DFT results

gaseous SnH2(NMe2)2⁺, doublet, cation of: bis(dimethylamido)dihydridotin by ωB97X-D3(BJ) => θ(N–Sn–N) 101 degrees